Computed values

Crystal	Symmetry	Theory	Result
AuCu₂I₃ (gold copper iodide)	P3m1	DFT-PBEsol	lattice constant a 4.265 Å; lattice constant c 21.42 Å
In3GaAl2As6	Pm	DFT-PBEsol	computed band gap 0.25 eV